| Crystal | Case | Method | Remark | Result |
|---|---|---|---|---|
| amorphous 2:3:1 indium-gallium-zinc oxide | O atom (neighbours Ga at 1.86 Å (which has 4 O), Ga at 1.87 Å (4 O), In at 2.20 Å (6 O)), defect-free, quenched sample 6, 1 eV broadening, energy scale calibrated to ZnO's measured peak | r2SCAN with half a core hole | not checked against measurements; a learned potential made the glass | cross-section at the top of the only O K-edge NEXAFS peak 1.44 Mb |
| In2O3 in the amorphous state | O atom (neighbours In at 2.15 Å (which has 5 O), In at 2.16 Å (6 O), In at 2.25 Å (4 O), In at 2.34 Å (5 O); 2.33 Å from the defect) at an O vacancy (charge 0; the missing O was bonded to 4 In; nearest metals In at 1.7 Å, In at 2.2 Å, In at 2.3 Å, In at 2.6 Å and In at 3.8 Å), 1 eV broadening, energy scale calibrated to ZnO's measured peak | r2SCAN with half a core hole | not checked against measurements; a learned potential made the glass; it may ionize in a larger cell; includes a lasting rearrangement of the glass | X-ray absorption cross-section σ at O K-edge peak 1 of 2 1.21 Mb; O K-edge absorption cross section at the 2nd of 2 peaks 0.77 Mb |